First-principles data

Q: What does r2SCAN give for hafnium-site barium next to oxygen-site fluorine (Ba(Hf)–F(O)) in monoclinic HfO2 (charge -1, on the O site with 3 Hf at 2.04 to 2.14 Å) (remark: such values missed their lab check)?
A: The O 1s E_B(defective) − E_B(pristine) in the initial-state picture for an atom 5.0 Å from the defect centre is -0.48 eV.

Q: What does PBEsol give for the band of the bend of OH bonded to Si (mixed with the antisymmetric Si-O stretch of O bonded to two Si; the lower in wavenumber of 2 such; one mode per cell) at the reacting site before the step O-H* + O-SiMe2(NMe2)* → (O)2SiMe2* + HNMe2 (earlier: SiMe2(NMe2)2 binds at O-H and loses NMe2 as HNMe2) on amorphous SiO2 slab bearing 4.1 OH per square nanometer of surface (1.5 nm² cell) (remark: not checked against measurements; one small patch, and a learned potential made the glass)?
A: The IR intensity per cell with the field normal to the surface is 53 km/mol.